compound & symmetry & theory & remark & result \\
\hline
ZnPt$_{2}$Hf & P4/mmm, no. 123 & r2SCAN+SOC & - & volume per atom 16.1 Å^3/atom \\
Ti$_{6}$Zr$_{3}$CN$_{2}$ & C2/m, no. 12 & vdW-DF3-opt2 & doubtful: it includes the strain energy of another functional's geometry & energy of mixing ΔE$_{mix}$ (reference states: ZrTi$_{2}$N and ZrTi$_{2}$C, both in space group Cmmm) -3.766 meV per atom \\
YCd2PO6 & R-3 & r2SCAN+rVV10 & - & effective mass of electrons 0.34 m0 \\
Al$_{3}$In$_{3}$P$_{2}$Sb$_{4}$ & P3m1, no. 156 & PBEsol & without LO-TO splitting & highest optical phonon frequency at Γ 411 cm^-1 \\